DFT results

We ran r2SCAN+rVV10 with HSE06 band edges on monolayer WTeSe stacked on monolayer WSe2 (remark: this method failed a lab check: barrier for holes) and found that its valence band lineup (WSe2 measured from WTeSe) is 0.144 eV. We ran r2SCAN+rVV10 on the orthorhombic PrScO3(100)/tetragonal BaTiO3(110) interface and found that its ideal work of separation (W_sep) is 2.86 J m-2, its closest atomic contact across the interface is 1.97 angstrom and its interface dipole potential step ΔV is -0.0205 eV.